## Al₆GaBP₈ (F4̄3m)
GFN1-xTB (tight binding) results
modulus of rigidity (Hill average): 37.38 GPa
Young's modulus (Voigt–Reuss–Hill average): 96.47 GPa
highest zone-center phonon frequency of the computed cell: 426.3 1/cm
excess enthalpy over a mechanical mixture of P4̄3m Al₃GaP₄ and P4̄3m Al₃BP₄: 19.93 meV atom⁻¹
ν_VRH: 0.290
theoretical Vickers hardness (Hv, empirical model): 5.645 GPa

## Tl₂ClI (Amm2), 2D form, 2 layers thick
rev-vdW-DF2 results
remark: doubtful
E_vac − E_CBM: 3.3 eV

## hexagonal NbSi₂(0001), 8.8 Å slab
PBEsol results
density of states within about 0.2 eV of the Fermi energy: 0.763 states/eV per atom

## Ta₂VC₃(010) (Immm), 4.4 Å slab
PBEsol results
density of states within about 0.2 eV of the Fermi energy: 0.421 states/eV per atom

## HfWO₄(010) (Cmmm), 13.9 Å slab
PBEsol results
density of states within about 0.2 eV of the Fermi energy: 0.658 states/eV per atom

## Th₂Al(101) (I4/mcm), 13.5 Å slab
PET-MAD-S 1.6 (machine-learned potential) results
surface energy: 1.3 J/m²

## GaAl₂N₃ (P2), C dopant on a N site (next to 2 Al and 2 Ga), 1 out of 12
PBEsol+D3 results
remark: doubtful: it includes the strain energy of another functional's geometry
ΔE_sub: 4.8 eV

## FeB-type HfSi (Pnma), neutral Si-site vacancy, supercell of 32 atoms, under hafnium-rich conditions
r2SCAN results
formation energy: 1.0 eV